First-principles data

Q: What does r²SCAN give for Na2ClI [I-42d]?
A: The me* is 0.40 mₑ.

Task: estimate the PBEsol result for Na2AcLuS4 [P2/m] (remark: doubtful).
Answer: me* 0.52 mₑ